Simulation summary

When Y6Pd2Ga in Immm is calculated with r2SCAN meta-GGA, the ρλ along the worst axis is 50.9 ×10⁻¹⁶ Ω m². When Yb₂Cu₂Al in No. 71 is calculated with r2SCAN meta-GGA, the ρλ along the worst axis is 17.1 ×10⁻¹⁶ Ω m². We ran r2SCAN meta-GGA on BaPdAgSn₂ in No. 119 and found that its ρλ along the worst axis is 16.5 ×10⁻¹⁶ Ω m². When Sc₃Co₂ in No. 164 is calculated with r2SCAN meta-GGA, the ρλ along the worst axis is 23.1 ×10⁻¹⁶ Ω m². When TiCuGeSi in No. 129 is calculated with r2SCAN meta-GGA, the ρλ along the worst axis is 18.3 ×10⁻¹⁶ Ω m². When Pd₆Au₂Ga in No. 136 is calculated with r2SCAN meta-GGA, the ρλ along the worst axis is 19.9 ×10⁻¹⁶ Ω m². When Sc5ZrPt6 in Immm is calculated with r2SCAN meta-GGA, the ρλ along the worst axis is 10.6 ×10⁻¹⁶ Ω m². We ran r2SCAN meta-GGA on TaNbSe₃ in No. 11 and found that its ρλ along the worst axis is 75.1 ×10⁻¹⁶ Ω m². We ran r2SCAN meta-GGA on TiMoGe in No. 62 and found that its ρλ along the worst axis is 22.8 ×10⁻¹⁶ Ω m². We ran r2SCAN meta-GGA on Fe₂Si in No. 189 and found that its ρλ along the worst axis is 29.8 ×10⁻¹⁶ Ω m² and its current spin polarization is 59 %. When Y₂Ag₃GeTe₆ in No. 12 is calculated with r2SCAN+rVV10, the ρλ along the worst axis is 107 ×10⁻¹⁶ Ω m². We ran r2SCAN meta-GGA on Sc₄AgGa₂Al in No. 166 and found that its ρλ along the worst axis is 19.7 ×10⁻¹⁶ Ω m². We ran r2SCAN meta-GGA on La₂Pd₂Al in No. 71 and found that its ρλ along the worst axis is 16.2 ×10⁻¹⁶ Ω m². When MgHf₆In in No. 123 is calculated with r2SCAN meta-GGA, the ρλ along the worst axis is 20.0 ×10⁻¹⁶ Ω m². We ran r2SCAN meta-GGA on Ba₂AgGe₂Si in No. 69 and found that its ρλ along the worst axis is 236 ×10⁻¹⁶ Ω m². When VMnP in No. 62 is calculated with r2SCAN meta-GGA, the ρλ along the worst axis is 18.3 ×10⁻¹⁶ Ω m². When Ni5CuAl6 in Cmmm is calculated with r2SCAN meta-GGA, the ρλ along the worst axis is 10.3 ×10⁻¹⁶ Ω m². When La₃AuAl₃Ge₂ in No. 189 is calculated with r2SCAN meta-GGA, the ρλ along the worst axis is 37.5 ×10⁻¹⁶ Ω m². We ran r2SCAN meta-GGA on Zr₂NiGa₈ in No. 123 and found that its ρλ along the worst axis is 27.9 ×10⁻¹⁶ Ω m². When Mg₁₄ZnAl in No. 123 is calculated with r2SCAN meta-GGA, the ρλ along the worst axis is 11.0 ×10⁻¹⁶ Ω m². When MgPtAuIn in No. 99 is calculated with r2SCAN meta-GGA, the ρλ along the worst axis is 10.4 ×10⁻¹⁶ Ω m². We ran r2SCAN meta-GGA on Ag6Al5 in Cm and found that its ρλ along the worst axis is 17.9 ×10⁻¹⁶ Ω m². When Sr₂Ir in No. 12 is calculated with r2SCAN meta-GGA, the ρλ along the worst axis is 46.1 ×10⁻¹⁶ Ω m². When anti-CdI2-type Ag₂F is calculated with r2SCAN meta-GGA, the ρλ along the worst axis is 101 ×10⁻¹⁶ Ω m².